Computed values

ZrSrAs$_{2}$ (No. 166), neutral Zr vacancy (V$_\text{Zr}$), 28-atom cell, μ$_{i}$ = μ$_{i}$(pure element) by PBEsol → E$_{form}$ 5.92 eV
MoWS$_{2}$Te$_{2}$ (No. 156), neutral Mo antisite on the Te site (Mo$_\text{Te}$) (next to 3 Mo), 24-atom cell, μ$_{i}$ = μ$_{i}$(pure element) by rev-vdW-DF2 → E$_{form}$ 3.86 eV
ordered In$_{0.5}$Al$_{0.5}$Sb (No. 156), neutral In vacancy (V$_\text{In}$), 36-atom cell, μ$_{i}$ = μ$_{i}$(pure element) by PBEsol → E$_{form}$ 1.93 eV
Li2Fe2PAs (Cmm2), neutral Fe-on-Li antisite (next to 1 As, 4 Fe and 4 P), under +1% of biaxial strain in the (110) plane, 24-atom cell, from the pure elements by PBEsol → E$_{form}$ 1.43 eV
AlGa$_{2}$In$_{2}$N$_{5}$ (No. 160), neutral In vacancy (V$_\text{In}$) (site 2 of 2), 40-atom cell, μ$_{i}$ = μ$_{i}$(pure element) by LDA → E$_{form}$ 3.49 eV
gallium monophosphide (GaP) (No. 166), neutral Ga vacancy (V$_\text{Ga}$), 28-atom cell, P-rich growth conditions by PBE (remark: doubtful: it includes the strain energy of another functional's geometry) → E$_{form}$ 2.01 eV
LaZnKH$_{6}$ (No. 156), neutral H vacancy (V$_\text{H}$) (site 2 of 2), 54-atom cell, μ$_{i}$ = μ$_{i}$(pure element) by PET-OMat-S+D3(BJ) (machine-learned potential) → E$_{form}$ 0.92 eV
AlBN$_{2}$ (No. 156), neutral N vacancy (V$_\text{N}$) (next to 1 B), (0001) biaxial strain ε = -1%, 36-atom cell, relative to the pure elements by r²SCAN (remark: doubtful: it includes the strain energy of another functional's geometry) → E$_{form}$ 4.76 eV